C2N2 (Pbca), -1% isotropic strain within the (001) plane
functional: rev-vdW-DF2
energy relative to the unstrained cell: 0.358 meV/atom
mean in-plane stress, positive in tension: -0.134 GPa

BeZnSiGeAs4 (P1)
functional: hybrid DFT (HSE06)
energy relative to the I-4 order: -3.144 meV/atom

CsRbSn2O3 (R-3m), under +2.4% shear between [1-100] and [0001]
functional: r2SCANh
calculated band gap: 1.91 eV

HfZrTi2N4 (R3m), 3 GPa
functional: MACE-MPA-0 (machine-learned potential)
volume: 10.7 Å³ per atom